First-principles data

Within PBEsol on HSE06 geometries, a Sc–Ta defect pair (Sc(Hf)–Ta(Hf)) in ordered Hf0.5Zr0.5O2 in Pc, monoclinic (polar orthorhombic phase, Hf and Zr in alternate (001) planes, charge +1, spin 1/2, about C1 symmetry, nucleus: Zr with 7 O at 2.02 to 2.27 Å, 2.27 Å from the atom with the most spin) (remark: the isotropic part lacks core polarization) is found to have a ⁹¹Zr dipolar hyperfine term T (A∥ = a_iso + 2T) of 0.45 MHz.
Within PBEsol on HSE06 geometries, Y on Zr's site next to interstitial H in monoclinic ZrO2 in P21/c (charge -1, spin 1/2, about C1 symmetry, nucleus: Zr with 7 O at 2.03 to 2.29 Å, 3.32 Å from the atom with the most spin) (remark: hardly checked against measurements for such a metal; this charge is never the stable one; the orbital term is left out, and may be large; the isotropic part lacks core polarization) is found to have a ⁹¹Zr dipolar hyperfine term T (A∥ = a_iso + 2T) of -1.75 MHz.